Simulation summary

Crystal; Symmetry; Functional; Estimated energy of Eu²⁺'s 5d-4f emission [eV]
CaF2; Fm-3m; an estimate of Eu²⁺'s light (r2SCAN+U ΔSCF and a learned potential's force constants, scaled to measurement); 2.85
Sr4Lu6O13; P21/m; an estimate of Eu²⁺'s light (r2SCAN+U ΔSCF and a learned potential's force constants, scaled to measurement); 1.18